DFT results

Q: What does r2SCAN+D4 give for PSO2F5 [P1]?
A: The computed band gap is 3.8 eV.

Task: estimate the r2SCAN result for BaPtS [P63/mmc].
Answer: density 8.50 g/cm³, cohesive energy 4.86 eV/atom and states at Fermi level 0.09 per eV per atom

Q: What does r2SCAN+rVV10 give for Cl1 N9 O31 Zn5 [P1]?
A: The net moment is 0.0 μB/atom.

Task: estimate the HSE06 result for Au3 Bi2 Na1 Rb2 [C2/m].
Answer: computed least direct gap 1.06 eV

Q: What does r2SCAN+rVV10 give for Br5 Cs6 I7 La2 [P1]?
A: The net moment is 0.0 μB/atom.

Q: What does PBE give for monoclinic SrBiO3?
A: The net moment is 0.0 μB/atom.

Task: estimate the r2SCAN+U result for As2 Mn1 O7 [R-3].
Answer: density 3.88 g/cm³ and energy above competing phases 9 meV/atom

Q: What does r2SCAN+rVV10 give for K2Na13Bi5 [I4/mmm]?
A: The shear modulus is 14 GPa and the Young's modulus is 34 GPa.